Computed values

SrCa₂SnN (space group P4/mmm)
functional: r2SCAN+rVV10
magnetisation: 0.018 T
spin polarisation at Fermi level: -16 %

BaCu(SeO₃)₂ (space group P2₁/c)
functional: DFT (r2SCAN)
magnetisation: 0.074 T

Sr₈NiCu₂ (space group C2/m)
functional: r2SCAN+rVV10
magnetisation: 0.003 T
spin polarisation at Fermi level: -20 %

CsPuF₄ (space group Pnma)
functional: r2SCAN+U
magnetisation: 0.55 T